DFT results

Task: estimate the rev-vdW-DF2 result for the CH<sub>3</sub>N(CH<sub>3</sub>)CH<sub>2</sub>CN(CH<sub>2</sub>)CH<sub>3</sub> adsorbate on the Al/Co-terminated CoAl(110) facet.
Answer: shortest interfacial C–Co bond, adsorbate C to surface Co 1.87 Å, shortest interfacial N–Co bond, adsorbate N to surface Co 2.19 Å, longest C-N bond length in the adsorbate 1.49 Å and adsorbate C–C bond length 1.52 Å

Task: estimate the rev-vdW-DF2 result for CH3CH(CH)NC(CH3)NCH(CH3)CH3 adsorbed on Co(0001).
Answer: shortest interfacial C–Co bond, adsorbate C to surface Co 1.93 Å, shortest interfacial N–Co bond, adsorbate N to surface Co 1.92 Å, longest C-C bond length in the adsorbate 1.54 Å and longest C-N bond length in the adsorbate 1.50 Å

Q: What does rev-vdW-DF2 give for the CO adsorbate on the CoSi(100) slab with mixed Co–Si termination and a pre-existing adlayer of 8.5 SiCl units per nm² (slab cell with a surface area of 1.17 nm²) (remark: the layer rearranges into a higher form than its reference, and a lower one may exist; the search may have missed a lower arrangement of the layer)?
A: The shortest interfacial C–Co bond, adsorbate C to surface Co is 1.75 Å and the C–O bond length in the adsorbate is 1.15 Å.